When the (V_Ga + O_P) complex in zinc-blende gallium monophosphide (F-43m) (ground-state configuration in each charge state) is calculated with DFT (r2SCAN) (remark: not checked against measurements), the (-/2-) level relative to the valence band maximum is 0.63 eV, the pressure coefficient of the energy separation from the VBM up to the (-1/-2) level is -8 meV/GPa and the pressure dependence of the (-1/-2) level depth below E_C, d(E_C − E_T)/dP is -12 meV/GPa.
When a Zn_i center in ordered Hf0.5Zr0.5O2 (P2_1) (alloy with an ordered atomic arrangement) is calculated with G0W0 from r²SCAN + r²SCAN relaxation energies (remark: a lower state may be missing; the host's gap may be too narrow; not converged with the cell's size; not checked against measurements), the (2+/0) level relative to the valence band maximum is 4.43 eV.